HSE06 run on RhCo3Ni2Al6 (space group #12) finished: density of states within about 0.4 eV of the Fermi energy = 0.206 states/eV per atom, spin polarisation near the Fermi level = 22.80 %, largest local magnetic moment (spin contribution) = 1.381 μ_B
TM run on SrCa2YPt (space group #10), K substitutional on Sr, 1 in 6 finished: density of states within about 0.4 eV of the Fermi energy = 0.783 states/eV per atom
HSE12s run on Pd7Cu5 (space group C2/m) finished: density of states within about 0.4 eV of the Fermi energy = 0.504 states/eV per atom
MS2 run on MgTiCu4 (space group #216) finished: density of states within about 0.4 eV of the Fermi energy = 0.639 states/eV per atom
LDA run on Mg7TiH16 (space group Fm-3m) finished: density of states within about 0.4 eV of the Fermi energy = 0.168 states/eV per atom, largest local magnetic moment (spin contribution) = 0.652 μ_B
r2SCAN run on Mg5AuZn2 (space group Fmmm) finished: density of states within about 0.4 eV of the Fermi energy = 0.295 states/eV per atom
PBEsol run on BaYMn4P4 (space group #123), neutral Ba antisite on the Y site, 40-atom cell finished: density of states within about 0.4 eV of the Fermi energy = 0.783 states/eV per atom, spin polarisation near the Fermi level = -24.69 %, total spin moment per cell = 18.37 μ_B, largest local magnetic moment (spin contribution) = 1.155 μ_B
PBEsol run on Hf5AgSn3 (space group #193), neutral Sn-site vacancy, 36-atom cell finished: density of states within about 0.4 eV of the Fermi energy = 0.672 states/eV per atom
r2SCAN run on CaScZn4 (space group #216), Zr substitutional on Sc, 1 in 4 finished: density of states within about 0.4 eV of the Fermi energy = 0.509 states/eV per atom
PBEsol run on Mn2FeCoN4 (space group #82), Mg substitutional on Mn (site 1 of 2), 1 in 8 finished: density of states within about 0.4 eV of the Fermi energy = 0.697 states/eV per atom
PBEsol run on TiAlTa2C4 (space group #10), neutral Ta-site vacancy (site 2 of 2), 32-atom cell finished: density of states within about 0.4 eV of the Fermi energy = 0.246 states/eV per atom
MS1 run on RuIr6Ga (space group #123) finished: density of states within about 0.4 eV of the Fermi energy = 0.656 states/eV per atom
r2SCAN run on Ba2Ag3GaAl4 (space group #21), Ca substitutional on Ba, 1 in 6 finished: density of states within about 0.4 eV of the Fermi energy = 0.494 states/eV per atom
r2SCAN run on Ti4Nb3Pd (space group Pmmm), neutral Nb vacancy (site 2 of 2), 32-atom cell finished: density of states within about 0.4 eV of the Fermi energy = 1.265 states/eV per atom
N12 run on Sr4YSe5 (space group #87), Zr substitutional on Sr, 1 in 16 finished: density of states within about 0.4 eV of the Fermi energy = 0.236 states/eV per atom
LDA (VWN) run on Fe15Pd (space group #221), neutral Pd antisite on the Fe site (site 1 of 4), 32-atom cell finished: density of states within about 0.4 eV of the Fermi energy = 0.995 states/eV per atom, spin polarisation near the Fermi level = -2.48 %, total spin moment per cell = 72.59 μ_B, largest local magnetic moment (spin contribution) = 2.576 μ_B